[PET-OMAD-S (machine-learned potential)] Cd4TeS3 (P-43m, cubic): energy of mixing from CdTe and CdS in the F-43m structure = 28.92 meV/atom
[HSE06] Cd2TeS (P-4m2, tetragonal) (remark: doubtful: it includes the strain energy of another functional's geometry): energy of mixing from CdTe and CdS in the F-43m structure = 41.49 meV/atom